Simulation summary

When Mo-site Fe paired with a neighbouring Te vacancy in free-standing ML 2H-MoTe2 is calculated with rev-vdW-DF2 (remark: not checked against measurements), the binding energy (positive if they attract) (between neutral defects) is 0.48 eV.

When C on Se's site beside C on Se's site across the layer in free-standing monolayer 2H-WSe2 is calculated with rev-vdW-DF2 (remark: not checked against measurements), the binding energy (positive if they attract) (between neutral defects) is 0.09 eV.